{"formula": "adsorbate-free Rh (111) facet", "case": "Br atom (bonded to Ti, and to 3 Rh of the surface) of intact adsorbed TiBr4, θ = 1.01 nm⁻²", "xc": "PBEsol ΔSCF on r2SCAN+rVV10 geometries", "remark": "its lab check passed, but had no case like this; partly dissociated, with a bond stretched by over 18%", "EB(Br 3d5/2) (EF = 0, calibrated to one experimental line) [eV]": 69.04}
{"formula": "the gas-phase dissociative ionization e⁻ + Cu(acac)(py) → Cu(py)⁺ + acac + 2 e⁻", "case": "acac: acetylacetonato, py: pyridine", "xc": "ωB97M-V//ωB97X-D3(BJ)", "remark": "not checked against measurements", "0 K thermochemical threshold energy [eV]": 9.45}